At the DFT-r2SCAN level, Co3CuSb12 (space group R-3, No. 148) shows a shear modulus μ of 50.2 GPa, a Young's modulus (Y) of 125 GPa, a Poisson's ratio σ of 0.25, a density of 7.38 g/cm³, a bulk modulus of 83.2 GPa and a universal anisotropy index A^U of 0.15.
According to DFT-r2SCAN, VAlAsO (space group P4/nmm, No. 129) has a CIELAB lightness L* of 75, a color coordinate a* of -6, a b* of 5 and a CIELAB chroma C* of 7.
According to DFT-r2SCAN, ZrCu2Zn (space group Fm-3m, No. 225) has a ħω_p of 4.47 eV, a root mean square (RMS) electron velocity on the Fermi surface of 5.96 ×10⁵ m/s and a ρλ of 15.1 ×10⁻¹⁶ Ω m².
At the r2SCAN+rVV10 level, Sn2SCl2 (space group P2_1/m, No. 11) shows a mean atomic volume of 27.5 Å³/atom.